{"formula": "Au2BrI", "sg": "P42cm", "xc": "rVV10", "K0 [GPa]": 21}
{"formula": "CoNbGe₂(100) surface", "sg": "P4/nmm", "case": "5.5 Å slab", "xc": "PBEsol", "calculated bandgap energy [eV]": 0.0}
{"formula": "argutite (germanium dioxide)", "case": "Au-on-Ge substitution (Au_{Ge}), substituted fraction x = 1/16", "xc": "HSE06", "a-axis length [Å]": 4.448, "unit-cell parameter c [Å]": 2.874, "relative change in mean atomic volume [%]": 2.184}
{"formula": "Sc₂InN₃", "sg": "P2/m", "xc": "r²SCAN", "a-axis length [Å]": 5.585, "unit-cell edge length b [Å]": 3.221, "unit-cell parameter c [Å]": 7.878}